Calculated properties

Crystal	Symmetry	Case	Method	Remark	Result
H-terminated Si(100)-(2×1), one H per surface dimer atom	-	reaction MoCl5 → MoCl5* (in which the surface's Si-Si bond parts), 1.18 nm² surface unit cell, gas-phase pressure of 10 Pa	transition-state theory on rev-vdW-DF2//r²SCAN+rVV10	this method missed its lab check on sticking probabilities; a spin crossing wasn't calculated; a structure isn't fully relaxed; other bonds change too; with estimated vibrations	log10 of the rate constant from the adsorbed state in s⁻¹ at 250 °C 2.2
SiO₂ layer on the (001) surface of silicon	-	O atom (bonded to 2 Si at 1.61 to 1.64 Å with an angle of 152°; 2.1 Å from the defect's centre; 0.9 Å into the amorphous SiO2 from the interface) at an O vacancy (charge 0; 0.3 Å into the Si from the interface) in a stack	r²SCAN ΔSCF on HSE06 geometries	atoms' shifts narrowly missed their lab check; one small model of the interface	O 1s chemical shift from the average binding energy in the bulk-like region of the amorphous SiO₂ in the absence of the defect -1.00 eV
amorphous phase of InGaZnO₄ (270 K/ps quench)	-	Ga atom (bonded to 4 O; 3.72 Å from the defect) at interstitial H (charge -1; as H on metal; nearest metals In at 1.8 Å, Zn at 2.1 Å, In at 2.8 Å, Ga at 3.1 Å and Zn at 3.3 Å)	DFT (r2SCAN)	such values missed their lab check; a learned potential made the glass; usually not the lowest form at this charge; includes a lasting rearrangement of the glass	C_Q (e²qQ/h) of ⁷¹Ga 17.4 MHz; EFG asymmetry parameter η 0.56
a Si dangling bond (backed by one Ge, one O and one Si) near the interface of HfO2/SiO2 on Si0.75Ge0.25(001) strained to Si	-	0.6 Å into the Si0.75Ge0.25 from interface 1, the upper (001) face of Si0.75Ge0.25 against SiO2, total charge 0, reaction: Si• + NH3 → Si-NH2 + H	RPBE	one path at one site in one model; the bonds that change differ from those named; the released atom ends up bonded, not free; not checked against measurements	transition-state energy, ETS, with the bare neutral dangling bond and NH₃ in the gas phase as the energy zero 1.04 eV
Ti(cyclo[CCHCHCHCH])Cl3 adsorbed on N/Ti-terminated TiN(100)	-	-	RPBE//rev-vdW-DF2	the same calculation in rev-vdW-DF2 missed its lab check	reaction energy to form it from solid titanium and gaseous CH₄, HCl and H₂ 1.68 eV
the aqueous equilibrium [NbOF3(OH)(H2O)]⁻ + HF ⇌ [NbOF4(H2O)]⁻ + H2O	-	-	r²SCAN-D4/SMD//B3LYP-D4 with 12 explicit outer waters	not checked against measurements, and ωB97M-V/SMD's mean absolute error on binding constants is 1.8 log units	log10 equilibrium constant (25 °C) 5.3
gas-phase dissociation RhMeF → RhF + CH3	-	-	B2GP-PLYP-D3(BJ)//ωB97X-D3(BJ)	not checked against measurements	bond dissociation energy at 0 K 2.19 eV
Σ17 (530)/[001] symmetrical tilt grain boundary in fcc silver	-	-	DFT (r2SCAN)	-	minimum Ag-Ag distance 2.63 Å
tetragonal (P42/nmc) HfO2 with Ca on 6.25% of the cation sites and compensating vacancies on 3.12% of the O sites	-	clamped to the polar phase's (001) plane at 0% biaxial strain, in its own lowest orientation, one quasi-random Hf30Ca2O62 cell	DFT (LDA)	not checked against measurements; the tetragonal cell is distorted, and is tetragonal only on average	⟨ε∞⟩ 5.03
gas-phase dissociative ionization e⁻ + MgMeCl → MgMe + Cl⁺ + 2 e⁻	-	-	r²SCAN-D4//ωB97X-D3(BJ)	not checked against measurements	thermochemical threshold Eth(0 K) 17.87 eV
vanadium disilicide	P6₂22	random distribution of Si on the V sublattice, V-site fraction 37%, overall site fraction 12.2/100	DFT (PBEsol)	the lattice partly rebuilt itself on relaxing; not fully relaxed	atomic RMSD from ideal lattice sites 0.38 Å; largest principal strain against the perfect crystal at equal volume (in any cell, uncertain by up to 2 points) 2.0 %
platinum dialuminide(331) slab	Fm-3m	outer planes as cut: Al/Al/Pt/Al at depths of 0.0/0.7/1.0/1.4 Å	rev-vdW-DF2	not checked against measurements; the surface reconstructs far from this termination	WF 4.28 eV